Simulation summary

CuF7RaZn (P21/c) was studied in r2SCAN+U, where its maximum magnetic moment on an individual atom equals 1.21 μB, its magnetization equals 0.00 T and its E(lowest non-FM order) − E(FM) equals -1 meV per magnetic atom.

Within r2SCAN, Cu4MnTe4 (I-42m) is found to have a maximum magnetic moment on an individual atom of 4.02 μB, a magnetization of 0.20 T, a Fermi-level spin polarization magnitude of 31 % and an E(lowest non-FM order) − E(FM) of 31 meV per magnetic atom.

Within r2SCAN, Co5Ni (C2/m) is found to have a maximum magnetic moment on an individual atom of 1.97 μB, a magnetization of 1.79 T, a Fermi-level spin polarization magnitude of 71 % and an E(lowest non-FM order) − E(FM) of 130 meV per magnetic atom.

FeNiPt2 (P4/mmm) was studied in r2SCAN, where its maximum magnetic moment on an individual atom equals 3.48 μB, its magnetization equals 1.11 T and its Fermi-level spin polarization magnitude equals 52 %.